Simulation summary

Task: estimate the DFT-r2SCAN result for an O vacancy (charge +1; the missing O was bonded to 1 In and 2 Zn; nearest metals In at 1.9 Å, Zn at 2.4 Å, Zn at 2.7 Å, Ga at 3.2 Å and Ga at 3.4 Å) in low-density amorphous InGaZnO₄ (4.75 g/cm³) (remark: not checked against measurements; a learned potential made the glass; this form is never the stable one in HSE06).
Answer: standard deviation of the whole ESR pattern from In, Ga and H hyperfine splittings 468.7 mT, standard deviation of the whole ESR pattern from In, Ga and H hyperfine splittings (without the nucleus that adds most) 28.8 mT and participation ratio of the spin (as a share of a cell of about 170 atoms) 0.029